First-principles data

| formula | symmetry | case | method | result |
|---|---|---|---|---|
| Ba2U3O11 | P31 | temperature: 600 | Boltzmann equation in PET-OMat, on a structure that the potential relaxed and DFT didn't | mean width of the phonons, as a share of their frequency, at 600 K by the Boltzmann equation in a learned potential 34.30 % |
| spinel magnesium chromite | - | temperature: 600 | Boltzmann equation in PET-OMat, on a structure that the potential relaxed and DFT didn't | mean width of the phonons, as a share of their frequency, at 600 K by the Boltzmann equation in a learned potential 1.08 %; share of the lattice thermal conductivity that is tunnelling between modes at 600 K by the Boltzmann equation in a learned potential 3.17 %; share of the heat-carrying phonons' scattering that is by four-phonon collisions at 600 K by the Boltzmann equation in a learned potential 5.6 %; free path beyond which half of the heat is carried at 600 K by the Boltzmann equation in a learned potential 67.2 nm |